Computed values

ordered Mg0.5Zn0.5O in Pmn21, orthorhombic / SevenNet-0 (machine-learned potential) / volume: 12.3 Å³/atom
Bi2FeAlO6 in R3, rhombohedral / revTPSS (remark: doubtful) / electron effective mass m*: 5.71 mₑ